Calculated properties

We ran HSE12s on the (11-20) facet of Co₄IrNi₃ [P3m1] (slab thickness = 3.8 Å) and found that its calculated bandgap is 0.0 eV.

We ran HSE on the (010) facet of Al₂Cu [P2₁/m] (slab thickness = 8.4 Å) and found that its calculated bandgap is 0.0 eV. As measured, bulk Al2Cu (Al2Cu type, I4/mcm) has a band gap of 0 eV (a metal, no gap).